{"formula": "CaMg2Ga2N4", "sg": "Cm", "xc": "r2SCANh, of the electrons alone, at long wavelengths", "birefringence δ": 0.064, "index of refraction (n)": 2.266}
{"formula": "Ca2ZrO4", "sg": "P4122", "xc": "r2SCANh, of the electrons alone, at long wavelengths", "birefringence δ": 0.009, "index of refraction (n)": 1.836}
{"formula": "hexagonal GaLuO₃", "sg": "P6₃cm", "xc": "HSE06, of the electrons alone, at long wavelengths", "birefringence δ": 0.004, "index of refraction (n)": 1.931}
{"formula": "monoclinic BiLuSrBaO₆", "sg": "Pc", "xc": "r2SCAN, of the electrons alone, at long wavelengths", "birefringence δ": 0.011, "index of refraction (n)": 2.124}